First-principles data

near-interface V_Ga-H defect at SiO2 on the polar faces of GaN, 3.3 Å into the GaN from its (0001) gallium-face interface with SiO2 (interface 1) by HSE06 (remark: one site in one model; not checked against measurements) → Eb (positive = bound) vs. H_i at 4.8 Å depth in GaN, EF = (EV + EC)/2 of GaN 3.62 eV, H binding energy, interstitial reference 4.8 Å into the GaN (positive = bound), n-type limit with EF at the GaN CBM 3.51 eV